Task: estimate the r²SCAN+U result for monoclinic Pu2F5 in No. 15.
Answer: heat of formation -3.98 eV atom⁻¹

Task: estimate the r²SCAN+rVV10 result for orthorhombic Sr6PS4 in No. 63.
Answer: heat of formation -2.05 eV atom⁻¹

Task: estimate the r²SCAN result for orthorhombic La3Cu in No. 63.
Answer: heat of formation -0.07 eV atom⁻¹

Task: estimate the r²SCAN result for trigonal La2H2TeSe in No. 164.
Answer: heat of formation -1.61 eV atom⁻¹